First-principles data

Formula  Space group  Theory  Remark  Result
P6_3/mmc WS2 (0001) on top of I4/mmm Sr3Ti2O7 (001)  -  r²SCAN+rVV10 with HSE06 band edges  -  ΔEv (film relative to the substrate) -0.310 eV; ΔEc (film relative to the substrate) -2.26 eV
Cs2MgSn  Cmcm  r2SCAN  -  V/N 48.1 Å³/atom
Pm-3m YZn (110)/P2_1/m ZrTe3 (001) interface  -  r²SCAN+rVV10  -  work of interfacial separation 1.61 J m⁻²; minimum distance across the interface d_min 3.05 Å; CPD -1.27 eV
AlGaAs2 (110)–ZrSi2 interface  -  r²SCAN with HSE06 band edges  this method failed a lab check: a barrier's change between two contacts on one III–V crystal; this method failed a lab check: a barrier's change between two nitrides or other such compounds on Si or Ge  n-type Schottky barrier 0.810 eV; p-type Schottky barrier 0.929 eV